Calculated properties

Crystal & Symmetry & System & Theory & Result \\
\hline
tetragonal RhCo₂Pt(100) slab & I-4m2 & 5.5 Å slab & PBEsol & surface energy 2.69 J/m2 \\
trigonal RhPCl₂ & P3m1 & - & HSE06+D3 & computed smallest direct gap 3.442 eV \\